HSCl7 (P-1) was studied in r2SCAN+rVV10, where its hole mass (at 2° from a) equals 1.9 m_e, its hole mass (at 18° from [01−1]) equals 18 m_e and its hole mass (at 21° from [011]) equals 29 m_e. V4Ga3Cs3O16 (P-1) was studied in r2SCAN, where its electron density of states mass equals 9.5 m_e, its effective density of conduction states at 300 K equals 7.3e+20 per cm³, its distance to the next conduction band equals 0.00 eV, its hole mass equals 17 m_e, its hole density of states mass equals 14 m_e and its effective density of valence states at 300 K equals 1.3e+21 per cm³. Within r2SCAN, MgAl3 (P63/mmc) is found to have an interband ε2 (3 eV) of 5.6 and an interband ε2 (5 eV) of 1.3. Within r2SCAN shifted to the HSE06 gap, CaBe2P2O8 (P21/c) is found to have a refractive index at 589 nm (at 13° from c) of 1.60, a refractive index at 589 nm (along b) of 1.61 and a refractive index at 589 nm (at 14° from a) of 1.61. When it is measured, the refractive index is 1.595 (hurlbutite, single crystal, at 589 nm, least principal value). CuPtZr4 (Cmmm) was studied in r2SCAN, where its plasma frequency equals 3.52 eV, its rms Fermi velocity equals 3.44 ×10⁵ m/s, its resistivity times mean free path equals 15.9 ×10⁻¹⁶ Ω m², its lowest plasma frequency equals 3.44 eV, its highest plasma frequency equals 3.63 eV and its resistivity times mean free path along best axis equals 14.8 ×10⁻¹⁶ Ω m². Zr6C2ON3 (C2/m) was studied in r2SCAN, where its interband ε2 (0.5 eV) equals 48, its interband ε2 (0.75 eV) equals 66, its interband ε2 (1 eV) equals 56, its interband ε2 (1.25 eV) equals 30, its interband ε2 (1.5 eV) equals 15 and its interband ε2 (2 eV) equals 5.2. Within r2SCAN, MgAg2F4 (I4/mmm) is found to have a mean Bader charge (Ag) of 0.79 e, a mean Bader charge (Mg) of 1.79 e and a mean Bader charge (F) of -0.84 e. Within r2SCAN, Sr2Pt2Au (Immm) is found to have a permittivity at 633 nm (ε1) of -2.1 and a permittivity at 633 nm (ε2) of 12. Within r2SCAN+rVV10, PaCsOSe2 (P21/m) is found to have a distance to the next valence band of 0.06 eV. Within r2SCAN+rVV10, Ba5TeS4 (C2/m) is found to have an electron mass (at 7° from [10−1]) of 0.45 m_e and an electron mass (across that direction) of 0.43 m_e. Within r2SCAN, Ru4NbTa5 (C2/m) is found to have a states at the Fermi level of 0.70 per eV per atom. Within r2SCAN, AuAgHf2 (Pmma) is found to have a states at Fermi level with spin-orbit coupling of 0.45 per eV per atom.